Computed values

Crystal  Case  Functional  Remark  Zn 1s binding energy shift in the initial-state approximation, relative to the Zn mean in the pristine film [eV]  Initial-state Zn 1s core-level binding energy shift relative to the same atom in the defect-free structure [eV]
amorphous InGaZnO4 of low density (5.24 g/cm³)  Zn atom (bonded to 4 O; 3.96 Å from the defect) at an O vacancy holding one H (charge -1; as H on metal; the missing O was bonded to 1 Ga and 2 Zn; nearest metals Zn at 1.6 Å, Ga at 1.7 Å, Zn at 2.1 Å, Zn at 2.8 Å and Zn at 3.7 Å)  DFT (r2SCAN)  not checked against measurements; a learned potential made the glass; it may ionize in a larger cell; metals trap two of the electrons, and in HSE06 such forms are almost never as stable as charge +1; without the cell's charged background, about 0.2 eV higher per unit of positive charge; with the core hole its sign may differ  -0.20  -0.10
indium zinc oxide (amorphous, 1 In per 1 Zn)  Zn atom (bonded to 4 O and 1 H; to 4 O without the defect; 2.17 Å from the defect) at an O vacancy holding one H (charge +1; as H on metal; the missing O was bonded to 1 In and 3 Zn; nearest metals Zn at 1.9 Å, Zn at 2.0 Å, Zn at 2.2 Å, In at 2.4 Å and Zn at 3.0 Å)  DFT (r2SCAN)  not checked against measurements; a learned potential made the glass; without the cell's charged background, about 0.2 eV higher per unit of positive charge; with the core hole its sign may differ  0.46  0.64